Calculated properties

Ag2HgGeSe2Te2 [Fmm2], (110) surface, 15.3 Å film
functional: PBEsol
E_vac − E_VBM: 5.1 eV

MgAl2Se4, sheet
functional: mBEEF
E_vac − E_VBM: 5.4 eV

KAg2SbSe4 [I-42m, no. 121], (100) face, 10.5 Å film
functional: r²SCAN
E_vac − E_VBM: 5.1 eV

NaGaAs [C2/m, no. 12], (001) face, 14.2 Å film
functional: rVV10
E_vac − E_VBM: 3.2 eV

InGaSb2 [Pmc21], (010) surface, 7.7 Å film
functional: HISS
E_vac − E_VBM: 5.0 eV

thorium tetrachloride (ThCl4) [I41/a, no. 88], (110) face, 9.1 Å film
functional: r2SCAN+SOC
E_vac − E_VBM: 8.6 eV

K2HOBr [P21/m, no. 11], (010) face, 6.3 Å film
functional: r2SCAN+D3(BJ)-ATM
E_vac − E_VBM: 4.8 eV

tristrontium dibismuthide (Sr3Bi2) [P-3m1, no. 164], (11-20) face, 5.6 Å film
functional: PBEsol
E_vac − E_VBM: 3.2 eV

Ga2TeS, neutral S-site vacancy (VS) in a sheet, 32-atom cell
functional: r²SCAN
E_vac − E_VBM: 5.4 eV

CdAlSbS [R3m, no. 160], (11-20) face, 8.5 Å film
functional: PBEsol+D3(BJ)
E_vac − E_VBM: 5.3 eV

Pb4CdS3Se2 [I4mm], (100) surface, 4.2 Å film
functional: TPSS
E_vac − E_VBM: 5.1 eV

YSc2N3 [P4/nmm, no. 129], (100) face, 9.8 Å film
functional: r²SCAN
E_vac − E_VBM: 3.1 eV

BeTlCl3 [C2/m, no. 12], (110) face, 13.5 Å film
functional: HSEsol
E_vac − E_VBM: 7.7 eV

ZrSnS4, neutral Sn-on-Zr antisite in a sheet, 36-atom cell
functional: LDA
E_vac − E_VBM: 6.9 eV

Mg3MoN4 [C2/m], (100) surface, 9.0 Å film
functional: HSE06
E_vac − E_VBM: 5.5 eV

Al4NP3 [R3m, no. 160], (11-20) face, 7.4 Å film
functional: HSE06
E_vac − E_VBM: 6.2 eV

Sr2ScO3F [P4/nmm], (100) surface, 4.0 Å film
functional: r²SCAN
E_vac − E_VBM: 4.8 eV

arsenic selenide (As2Se3), sheet
functional: r²SCAN
E_vac − E_VBM: 5.2 eV

Pb2SnSTe2 [P3m1, no. 156], (11-20) face, 4.4 Å film
functional: MS1
E_vac − E_VBM: 4.8 eV

copper pyrovanadate (Cu2V2O7) [Fdd2, no. 43], (010) face, 5.1 Å film
functional: HISS
remark: not the ground state
E_vac − E_VBM: 8.9 eV

FeBi2F8 [C2/m, no. 12], (010) face, 11.0 Å film
functional: r2SCAN+rVV10
E_vac − E_VBM: 4.4 eV

ZrSn2S6 [P-31m, no. 162], sheet, 1 layer
functional: mTASK
E_vac − E_VBM: 7.3 eV

CsTlZn2Sb2 [P-3m1, no. 164], (11-20) face, 4.5 Å film
functional: HSE06
E_vac − E_VBM: 4.0 eV

Sn3Ge2Si [I-4m2, no. 119], (100) face, 8.6 Å film, hydrogen-capped
functional: LDA
E_vac − E_VBM: 4.5 eV